Formula & Symmetry & Theory & Volume per atom [Å^3/atom] \\
\hline
Au$_6$PdSn & I4/mmm, No. 139 & OFR2 & 17.3 \\
Cd$_4$La$_3$Pd$_8$Y & R-3m, No. 166 & MS-B86bl & 21.6 \\